Computed values

Formula & Theory & Smallest distance between two Ta atoms [Å] \\
\hline
Σ5 (430)/(100)[001] asymmetric tilt grain boundary in bcc Ta & r²SCAN & 2.64 \\